Simulation summary

| Formula | Space group | Case | Method | Result |
|---|---|---|---|---|
| Be3 Se4 Zn1 | Pmn21, #31 | carriers: holes | PBEsol, with HSE06's band energies | hole mobility along the highest-mobility axis (full matrix elements) 240 cm² V⁻¹ s⁻¹; product of the hole mobility and the 3/2 power of the relative DOS effective mass 70 cm² V⁻¹ s⁻¹; hole momentum relaxation time 57 fs; p-type Seebeck coefficient magnitude predicted by that model for 10¹⁸ carriers/cm³ 380 μV K⁻¹; percentage of hole resistivity due to acoustic phonon scattering (rounded to the nearest 5%) 5 %; valence-band DOS mass m*_DOS based on HSE06 band energies 0.57 m_e |
| Al2 Ge1 Te1 | I-42d, #122 | carriers: holes | PBEsol, with HSE06's band energies | hole mobility along the highest-mobility axis (full matrix elements) 430 cm² V⁻¹ s⁻¹; μp in the basal plane of a uniaxial (tetragonal, trigonal or hexagonal) crystal 430 cm² V⁻¹ s⁻¹; hole mobility μh along the tetragonal, trigonal or hexagonal c axis 290 cm² V⁻¹ s⁻¹; weighted mobility of holes 89 cm² V⁻¹ s⁻¹; hole momentum relaxation time 99 fs; p-type Seebeck coefficient magnitude predicted by that model for 10¹⁸ carriers/cm³ 330 μV K⁻¹ |
| Se1 Te1 W1 | P63mc, #186 | carriers: holes | PBEsol, with HSE06's band energies | hole mobility along the highest-mobility axis (full matrix elements) 410 cm² V⁻¹ s⁻¹; hole mobility μh in the ab plane 410 cm² V⁻¹ s⁻¹; hole mobility μh along the tetragonal, trigonal or hexagonal c axis 180 cm² V⁻¹ s⁻¹; product of the hole mobility and the 3/2 power of the relative DOS effective mass 220 cm² V⁻¹ s⁻¹; hole momentum relaxation time 140 fs; p-type Seebeck coefficient magnitude predicted by that model for 10¹⁸ carriers/cm³ 420 μV K⁻¹ |
| Al2 In1 Sb3 | P3m1, #156 | carriers: holes | PBEsol, with HSE06's band energies | hole mobility along the highest-mobility axis (full matrix elements) 1200 cm² V⁻¹ s⁻¹; μp in the basal plane of a uniaxial (tetragonal, trigonal or hexagonal) crystal 1200 cm² V⁻¹ s⁻¹; hole mobility μh along the tetragonal, trigonal or hexagonal c axis 200 cm² V⁻¹ s⁻¹; product of the hole mobility and the 3/2 power of the relative DOS effective mass 140 cm² V⁻¹ s⁻¹; hole momentum relaxation time 120 fs; p-type Seebeck coefficient magnitude predicted by that model for 10¹⁸ carriers/cm³ 290 μV K⁻¹ |
| wurtzite BeTe | - | carriers: holes | PBEsol, with HSE06's band energies | hole mobility along the highest-mobility axis (full matrix elements) 1000 cm² V⁻¹ s⁻¹; μp in the basal plane of a uniaxial (tetragonal, trigonal or hexagonal) crystal 1000 cm² V⁻¹ s⁻¹; hole mobility μh along the tetragonal, trigonal or hexagonal c axis 390 cm² V⁻¹ s⁻¹; product of the hole mobility and the 3/2 power of the relative DOS effective mass 180 cm² V⁻¹ s⁻¹; hole momentum relaxation time 180 fs; p-type Seebeck coefficient magnitude predicted by that model for 10¹⁸ carriers/cm³ 320 μV K⁻¹ |
| AgScSe2 | P-3m1 | carriers: holes | PBEsol, with HSE06's band energies | hole mobility along the highest-mobility axis (full matrix elements) 150 cm² V⁻¹ s⁻¹; μp in the basal plane of a uniaxial (tetragonal, trigonal or hexagonal) crystal 150 cm² V⁻¹ s⁻¹; hole mobility μh along the tetragonal, trigonal or hexagonal c axis 88 cm² V⁻¹ s⁻¹; product of the hole mobility and the 3/2 power of the relative DOS effective mass 25 cm² V⁻¹ s⁻¹; hole momentum relaxation time 25 fs; p-type Seebeck coefficient magnitude predicted by that model for 10¹⁸ carriers/cm³ 330 μV K⁻¹ |
| 1T-SnSe2 | - | carriers: holes | PBEsol, with HSE06's band energies | hole mobility along the highest-mobility axis (full matrix elements) 56 cm² V⁻¹ s⁻¹; μp in the basal plane of a uniaxial (tetragonal, trigonal or hexagonal) crystal 17 cm² V⁻¹ s⁻¹; hole mobility μh along the tetragonal, trigonal or hexagonal c axis 56 cm² V⁻¹ s⁻¹; product of the hole mobility and the 3/2 power of the relative DOS effective mass 180 cm² V⁻¹ s⁻¹; hole momentum relaxation time 12 fs; p-type Seebeck coefficient magnitude predicted by that model for 10¹⁸ carriers/cm³ 580 μV K⁻¹ |